Relaxed structures from a DFT study of one Br atom on free-standing graphene with a single C vacancy whose 3 rim atoms are replaced by N

They can include metastable forms, forms that only their symmetry keeps from distorting, and reference structures, such as a clean host or a free molecule. Many lattices were held, and may come from another functional. Learned potentials proposed many of the starting structures, and made any amorphous part.

A sheet (68 C and 3 N atoms, net moment 1 μB), relaxed in r2SCAN+rVV10:
71
Lattice="14.7365 0 0 -7.3683 12.7622 0 0 0 14" pbc="T T F"
N -0.01 1.495 6.809
C 2.407 1.388 6.892
C 4.896 1.411 6.947
C -1.171 2.14 6.933
C 1.163 2.134 6.882
C 3.641 2.102 6.927
C 3.67 3.534 6.948
N -6.074 12.011 6.948
C -4.932 12.7 6.93
C 7.369 0 6.97
C 7.367 1.417 6.972
C 9.837 1.413 6.993
C 12.324 1.394 7.001
C 6.129 2.123 6.962
C 8.604 2.124 6.985
C 11.09 2.106 6.997
C 6.136 3.543 6.971
C 8.598 3.544 6.991
C 11.063 3.537 6.997
C -1.223 3.561 6.983
C 1.22 3.557 6.951
C 4.903 4.247 6.968
C 9.831 4.249 7
C -2.454 4.257 7.006
C -0.001 4.268 6.971
C 2.452 4.255 6.963
C 7.367 4.255 6.989
C -2.456 5.674 7.011
C 0.001 5.683 6.988
C 2.456 5.673 6.981
C 4.911 5.672 6.986
C 7.367 5.676 7.003
C 9.825 5.673 7.01
C -3.684 6.381 7.014
C -1.227 6.384 7.003
C 1.229 6.384 6.987
C 3.684 6.382 6.986
C 6.141 6.392 7.004
C 8.595 6.392 7.013
C -3.681 7.797 7.014
C -1.225 7.799 7.001
C 1.229 7.799 6.99
C 3.684 7.799 6.992
C 6.143 7.816 7.022
C 8.595 7.815 7.023
C -4.906 8.508 7.02
C -2.452 8.505 7.004
C 0.001 8.508 6.992
C 2.455 8.507 6.991
C 4.91 8.512 7.008
C 7.368 8.556 7.038
C -4.893 9.921 7.007
C -2.443 9.919 6.99
C 0.002 9.925 6.983
C 2.448 9.921 6.994
C 4.899 9.927 7.023
C -3.67 10.627 6.985
C -1.223 10.633 6.979
C 1.227 10.634 6.981
C 3.674 10.63 7.011
C -6.096 10.681 7.009
C -3.672 12.038 6.96
C 3.675 12.042 7.004
C -1.225 12.052 6.969
C 1.228 12.053 6.975
C -2.454 12.757 6.956
C 2.456 12.759 6.982
C 7.37 9.981 7.063
C 6.104 10.687 7.093
C 4.933 12.708 7.064
N 6.071 12.021 7.191

A sheet (1 Br, 68 C and 3 N atoms), relaxed in r2SCAN+rVV10:
72
Lattice="14.7365 0 0 -7.3683 12.7622 0 0 0 14" pbc="T T F"
C 9.836 1.413 5.739
C 12.327 1.391 5.693
N 0.004 1.5 5.696
C -1.167 2.141 5.705
C 11.092 2.104 5.721
C 11.063 3.537 5.74
C -1.226 3.563 5.75
C 3.67 12.041 5.75
N 6.071 12.009 5.699
C 4.93 12.702 5.706
C 4.905 0.001 5.791
C 7.362 0.003 5.771
C 2.406 1.398 5.824
C 4.893 1.416 5.799
C 7.364 1.42 5.769
C 1.164 2.147 5.773
C 3.641 2.109 5.809
C 6.127 2.127 5.785
C 8.602 2.124 5.755
C 3.667 3.541 5.801
C 6.132 3.546 5.787
C 8.596 3.545 5.761
C 1.218 3.568 5.79
C 9.829 4.25 5.756
C -2.458 4.259 5.753
C -0.005 4.273 5.775
C 2.448 4.263 5.804
C 4.899 4.251 5.797
C 7.364 4.256 5.779
C -2.462 5.677 5.769
C -0.007 5.689 5.786
C 2.45 5.679 5.805
C 4.905 5.676 5.801
C 7.363 5.678 5.789
C 9.82 5.674 5.772
C -1.236 6.389 5.78
C 1.221 6.389 5.799
C 3.678 6.385 5.806
C 6.136 6.394 5.798
C 8.59 6.392 5.788
C 11.046 6.385 5.773
C -3.69 7.803 5.783
C -1.236 7.804 5.787
C 1.219 7.804 5.798
C 3.675 7.801 5.806
C 6.135 7.816 5.803
C 8.588 7.817 5.802
C -2.463 8.511 5.789
C -0.009 8.513 5.791
C 2.445 8.51 5.799
C 4.9 8.51 5.806
C 9.819 8.513 5.793
C 7.361 8.554 5.812
C -4.907 9.929 5.818
C -2.457 9.926 5.799
C -0.009 9.93 5.786
C 2.438 9.923 5.785
C 4.887 9.923 5.791
C 7.36 9.98 5.827
C -3.682 10.634 5.818
C -1.234 10.639 5.788
C 1.217 10.637 5.779
C 3.664 10.63 5.774
C 6.09 10.68 5.776
C -3.684 12.047 5.816
C -1.235 12.056 5.781
C 1.22 12.055 5.768
C 2.45 12.76 5.752
C -6.115 10.675 5.88
C -4.934 12.72 5.878
N -6.077 12.017 5.985
Br -6.988 12.552 8.307

A sheet (1 Br, 68 C and 3 N atoms), relaxed in r2SCAN+rVV10:
72
Lattice="14.7365 0 0 -7.3683 12.7622 0 0 0 14" pbc="T T F"
N 6.076 12.017 5.553
C 7.369 1.419 5.75
C 9.838 1.412 5.704
C 12.329 1.395 5.702
C 8.606 2.122 5.717
C 11.093 2.105 5.696
C 8.6 3.546 5.709
C 11.066 3.537 5.7
C 9.83 4.25 5.695
C -2.457 4.258 5.708
C 7.372 4.257 5.724
C -2.458 5.676 5.695
C -0.001 5.684 5.742
C 7.37 5.677 5.709
C 9.824 5.673 5.69
C -3.684 6.382 5.686
C -1.231 6.385 5.71
C 6.141 6.392 5.718
C 8.595 6.39 5.695
C -3.682 7.797 5.695
C -1.229 7.799 5.71
C 1.226 7.799 5.735
C 3.683 7.796 5.74
C 6.141 7.815 5.704
C 8.594 7.817 5.7
C -4.91 8.507 5.707
C -2.455 8.504 5.709
C -0.001 8.508 5.724
C 2.451 8.505 5.736
C 4.908 8.509 5.723
C 7.369 8.555 5.696
C -2.447 9.92 5.742
C -0.002 9.925 5.736
C 2.443 9.919 5.727
C 4.896 9.927 5.709
C 7.371 9.981 5.702
C 1.223 10.632 5.736
C 3.672 10.629 5.712
C 6.1 10.686 5.654
C 3.676 12.041 5.71
C 1.224 12.056 5.741
C 4.936 12.702 5.654
C 2.454 12.759 5.724
C 7.368 0.002 5.759
C -1.18 2.144 5.799
C 6.132 2.127 5.783
C 6.137 3.544 5.765
C -1.227 3.56 5.756
C 4.908 4.247 5.784
C -0.003 4.269 5.779
C 2.449 4.256 5.845
C 2.455 5.667 5.785
C 4.913 5.674 5.751
C 1.226 6.381 5.754
C 3.685 6.38 5.76
C -4.899 9.921 5.755
C -3.673 10.626 5.778
C -1.229 10.633 5.753
C -6.102 10.669 5.799
C -1.234 12.055 5.784
C -2.458 12.754 5.844
C 4.894 1.422 5.859
C 3.672 2.119 5.949
C 3.678 3.529 5.861
C 1.216 3.564 5.855
C -3.674 12.034 5.854
N -0.006 1.506 5.978
C 1.134 2.149 5.995
N -6.067 12.005 5.979
C -4.939 12.67 5.996
C 2.408 1.39 6.263
Br 2.445 1.418 8.447

A sheet (1 Br, 68 C and 3 N atoms), relaxed in r2SCAN+rVV10:
72
Lattice="14.7365 0 0 -7.3683 12.7622 0 0 0 14" pbc="T T F"
C 7.367 0 5.82
C 2.408 1.391 5.768
C 4.896 1.411 5.8
C 7.367 1.417 5.809
C 9.838 1.411 5.801
C 12.326 1.391 5.768
N -0.001 1.493 5.758
C -1.17 2.142 5.778
C 1.167 2.141 5.778
C 3.642 2.104 5.789
C 6.13 2.123 5.803
C 8.604 2.123 5.803
C 11.092 2.104 5.79
C 3.669 3.536 5.803
C 6.135 3.543 5.802
C 8.599 3.543 5.801
C 11.065 3.536 5.802
C -1.223 3.561 5.811
C 1.221 3.561 5.812
C 4.902 4.248 5.806
C 9.832 4.249 5.805
C -2.454 4.258 5.815
C -0.001 4.269 5.825
C 2.452 4.258 5.816
C 7.367 4.255 5.802
C -2.457 5.675 5.829
C -0.001 5.684 5.84
C 2.455 5.675 5.831
C 4.91 5.673 5.814
C 7.367 5.677 5.804
C 9.824 5.673 5.812
C -3.685 6.382 5.823
C -1.229 6.385 5.842
C 1.227 6.385 5.843
C 3.683 6.382 5.826
C 6.14 6.392 5.809
C 8.594 6.392 5.807
C -3.683 7.799 5.829
C -1.228 7.8 5.848
C 1.226 7.8 5.85
C 3.681 7.799 5.833
C 6.14 7.816 5.807
C 8.594 7.816 5.806
C -4.909 8.51 5.816
C -2.454 8.506 5.841
C 2.452 8.507 5.845
C 4.907 8.51 5.819
C 7.367 8.556 5.795
C -4.897 9.924 5.811
C -2.447 9.921 5.837
C -0.001 9.926 5.847
C 2.446 9.921 5.841
C 4.895 9.924 5.816
C 7.367 9.981 5.774
C -3.673 10.628 5.822
C -1.226 10.634 5.838
C 1.224 10.634 5.841
C 3.67 10.629 5.827
C -6.1 10.68 5.781
C 6.098 10.679 5.784
N -6.078 12.016 5.761
C -3.675 12.041 5.808
C 3.673 12.041 5.811
N 6.075 12.016 5.764
C -1.227 12.053 5.825
C 1.225 12.053 5.827
C -4.931 12.705 5.778
C 4.928 12.705 5.779
C -2.456 12.758 5.811
C 2.454 12.759 5.814
C -0.001 8.509 5.852
Br 7.353 12.741 8.242

A sheet (1 Br, 68 C and 3 N atoms), relaxed in r2SCAN+rVV10:
72
Lattice="14.7365 0 0 -7.3683 12.7622 0 0 0 14" pbc="T T F"
Br 0.002 0.444 5.692
N -0.001 1.5 8.023
C -1.181 2.139 8.128
C 1.179 2.139 8.128
C 7.367 0.002 8.199
C 2.412 1.394 8.181
C 4.898 1.414 8.204
C 7.367 1.419 8.204
C 9.836 1.414 8.202
C 12.322 1.393 8.18
C 3.646 2.107 8.197
C 6.13 2.126 8.208
C 8.604 2.125 8.208
C 11.088 2.107 8.195
C 3.672 3.538 8.207
C 6.136 3.546 8.218
C 8.599 3.546 8.217
C 11.063 3.538 8.205
C -1.224 3.557 8.188
C 1.222 3.557 8.189
C -2.455 4.256 8.213
C -0.001 4.266 8.189
C 2.453 4.256 8.215
C 4.904 4.251 8.22
C 7.367 4.258 8.227
C 9.83 4.251 8.218
C -2.457 5.674 8.223
C -0.001 5.68 8.207
C 2.455 5.674 8.225
C 4.911 5.676 8.236
C 7.367 5.681 8.243
C 9.823 5.676 8.234
C -3.685 6.383 8.233
C -1.23 6.383 8.216
C 1.227 6.383 8.218
C 3.682 6.383 8.235
C 6.14 6.396 8.249
C 8.594 6.396 8.248
C -3.683 7.8 8.235
C -1.228 7.799 8.218
C 1.226 7.798 8.219
C 3.681 7.8 8.237
C -2.454 8.506 8.224
C -0.001 8.508 8.214
C 2.451 8.506 8.226
C -2.446 9.921 8.218
C -0.001 9.924 8.207
C 2.443 9.921 8.219
C -3.671 10.63 8.229
C -1.226 10.634 8.205
C 1.223 10.634 8.205
C 3.668 10.63 8.229
C -3.671 12.041 8.214
C 3.668 12.041 8.213
C -1.227 12.053 8.199
C 1.224 12.053 8.199
C -4.928 12.705 8.231
C 4.925 12.704 8.228
C -2.454 12.759 8.2
C 2.451 12.76 8.199
C 6.141 7.821 8.264
C 8.594 7.82 8.263
C -4.909 8.513 8.25
C 4.906 8.513 8.252
C 7.367 8.562 8.281
C -4.896 9.928 8.253
C 4.893 9.928 8.253
C 7.367 9.988 8.308
C -6.098 10.689 8.296
C 6.096 10.689 8.295
N -6.069 12.024 8.307
N 6.067 12.023 8.301
